Calculations on Ta2Nb3Au (No. 65) with r²SCAN yield a cell volume per atom of 17.8 Å³/atom.
With EAM (force field), we obtain for WPd8 (No. 139) an elastic constant C44 of 60.54 GPa, a Poisson's ratio (Voigt–Reuss–Hill average) of 0.391, a longitudinal sound velocity v_l (polycrystalline) of 4.171 km s⁻¹, a polycrystalline shear wave velocity of 1.762 km s⁻¹ and a Debye temperature from elastic wave velocities of 239.5 K.
With PET-MAD-S 1.6 (machine-learned potential), we obtain for PdPtGe (No. 119) an elastic constant C44 of 51.74 GPa, a Poisson's ratio (Voigt–Reuss–Hill average) of 0.389, a longitudinal sound velocity v_l (polycrystalline) of 4.144 km s⁻¹, a polycrystalline shear wave velocity of 1.768 km s⁻¹ and a Debye temperature from elastic wave velocities of 234.4 K.
Calculations on As substituting for Se (site 3 of 6) in NbWMoSe6 (Cm) (1 in 18) with PET-OMat-S (machine-learned potential) (remark: doubtful: it includes the strain energy of another functional's geometry) yield a substitutional energy of 1.48 eV.
With EAM (force field), we obtain for Pd2Au8Ag (No. 12) a Hill shear modulus of 32.82 GPa, a Hill-averaged Young's modulus of 92.36 GPa, a Poisson's ratio (Voigt–Reuss–Hill average) of 0.407, a longitudinal sound velocity v_l (polycrystalline) of 3.473 km s⁻¹, a polycrystalline shear wave velocity of 1.376 km s⁻¹ and a Debye temperature from elastic wave velocities of 182.3 K.
Calculations on aluminum on the antimony site in YGa2Sb (No. 123) (1 of 8 replaced) with LDA yield a density of states within about 0.4 eV of the Fermi energy of 0.399 states/eV per atom.
With r²SCAN+D3(BJ), we obtain for the neutral zirconium self-interstitial in ordered Hf0.5Zr0.25Ti0.25O2 (No. 111) (24-site supercell, all Δμ = 0 relative to the elemental phases) a defect formation enthalpy ΔH_f of 1.21 eV.
With HSEsol, we obtain for the ordered Sn0.25Ge0.75S0.5Se0.5 (11-20) surface (No. 160) (7.8 Å thin film) a computed minimum direct energy gap of 1.298 eV.
Calculations on a neutral indium vacancy (next to 2 As and 2 N) in In2Al2NAs3 (No. 38) (32-site supercell) with HSE06 yield a density of states within about 0.4 eV of the Fermi energy of 0.279 states/eV per atom.
Calculations on BaCu2O2 (I41/amd) with HSE06 yield a median optical transition energy E_med of 6.498 eV.
Calculations on the Cs2OsO2Cl4 (100) surface (No. 139) (10.8 Å thin film) with HISS yield a computed bandgap energy of 3.86 eV.
Calculations on a neutral Ca vacancy in CaPtAuAl2 (P4/nmm) (30-atom cell) with HSEsol yield a density of states within about 0.4 eV of the Fermi energy of 0.420 states/eV per atom.
With HSE06, we obtain for TiAlPt10P2 (I4/mmm) a computed bandgap energy of 0.00 eV.
Calculations on the ordered InP0.5Sb0.5 (010) surface (No. 8) (4.4 Å thin film) with LDA yield a valence band maximum below the vacuum level of 5.14 eV.
With PBEsol, we obtain for Ta3W4 (No. 139) a density of states within about 0.4 eV of the Fermi energy of 0.589 states/eV per atom.
With MS-PBEl, we obtain for the Ti2NbAl3 (010) surface (No. 65) (11.9 Å thin film) a computed bandgap energy of 0.00 eV.
With LDA, we obtain for PbZrO3 (lead(II) zirconate) (No. 167) a computed bandgap energy of 2.70 eV.
Calculations on a neutral H interstitial in MoPd4 (I4/m) (30-atom cell) with HSE06 yield a density of states within about 0.4 eV of the Fermi energy of 0.545 states/eV per atom.
With r²SCAN+SOC, we obtain for the Cu3Sn (111) surface (No. 221) (8.8 Å thin film) a γ_surf of 0.83 J/m².
With r²SCAN, we obtain for the (010) surface of SrYAuSe3 (P21/m) (4.1 Å film) a valence band maximum below the vacuum level of 5.34 eV.
With HSE06, we obtain for lead on the indium site in InAl2As3 (No. 31) (1 of 4 replaced) a computed largest energy gap near the Fermi level of 0.565 eV and a computed HOMO-LUMO gap of 0.000 eV.
Calculations on the (100) surface of Hf2IrSi2 (P4/mbm) (9.3 Å film) with LDA (remark: doubtful) yield a density of states within about 0.2 eV of the Fermi energy of 0.379 states/eV per atom.
Calculations on the (101) surface of LaPd4In2 (I4/mmm) (8.7 Å film) with PBEsol yield a computed bandgap energy of 0.00 eV.
Calculations on Sc2SiO5 (scandium monosilicate) (No. 141) with PBEsol yield a CBM effective mass of 0.75 m₀.
With LDA, we obtain for the (010) surface of Al2BAs3 (Imm2) (11.4 Å film) (remark: doubtful: it includes the strain energy of another functional's geometry) a γ_surf of 1.16 J/m².
Calculations on Cs3ClBr2 (No. 164) with LDA (remark: doubtful) yield a harmonic mean of the directional hole effective masses of 1.995 m₀.
With r²SCAN, we obtain for Ti substituting for Hf in HfFe5 (F-43m) (1 in 4) (remark: doubtful) a density of states within about 0.4 eV of the Fermi energy of 0.442 states/eV per atom, a degree of spin polarisation around E_F of -23.67 %, a net spin magnetisation per cell of 45.86 μ_B and a highest spin magnetic moment among all atomic sites of 3.006 μ_B.
With PBEsol, we obtain for Ta3Ni4 (No. 139) a density of states within about 0.2 eV of the Fermi energy of 0.514 states/eV per atom, a Hill shear modulus of 87.76 GPa, a Hill-averaged Young's modulus of 233.9 GPa, an elastic constant C11 of 300.2 GPa, an elastic constant C12 of 215.6 GPa and an elastic constant C13 of 173.5 GPa.
With r²SCAN+D3(BJ), we obtain for ordered Ba0.5Ca0.5Al2Se2Te2 (No. 21) (remark: doubtful: it includes the strain energy of another functional's geometry) an E_f of -1.19 eV per atom.
With r²SCAN, we obtain for ZrTiN (No. 59) a density of states within about 0.4 eV of the Fermi energy of 0.666 states/eV per atom.
With r²SCAN, we obtain for lithium on the bismuth site in anti-ThCr2Si2-type La2BiO2 (1 of 5 replaced) a density of states within about 0.4 eV of the Fermi energy of 0.176 states/eV per atom.
Calculations on the NiGeP3 (010) surface (No. 9) (15.8 Å thin film) with HISS (remark: doubtful: it includes the strain energy of another functional's geometry) yield a γ_surf of 0.67 J/m².